Calculated properties

When the reaction Ru(tmm)(CO)3 → Ru(tmm)(CO)2* + CO (Ru(tmm)(CO)3 = tricarbonyl(trimethylenemethane)ruthenium) at a full inhibitor layer of 1,3-diisopropylimidazol-2-ylidene (bound by IiPr + H* → C9H17N2*; 0.7 per nm²) on a-SiO₂ with a surface OH coverage of 4.1 per nm² (1.45 nm² cell) is calculated with r2SCAN+rVV10 (remark: not checked against measurements; one patch of a glass that a learned potential made; the slab has a lower form), the ΔE_rxn (separated reactants → adsorbed products) is 0.19 eV and the overall reaction energy, separated reactants to separated products is 0.50 eV. We ran rev-vdW-DF2//r2SCAN+rVV10 on the reaction imidazole* → imidazole at a full inhibitor layer of imidazole (bound by imidazole + OH* → C3H3N2* + H2O; 3.3 per nm²) on amorphous HfO2 with 6.7 OH per nm² (1.19 nm² cell) (remark: r2SCAN+rVV10 missed its lab check on layers' densities and losses; one patch of a glass that a learned potential made) and found that its reaction energy with products at infinite separation is 1.71 eV.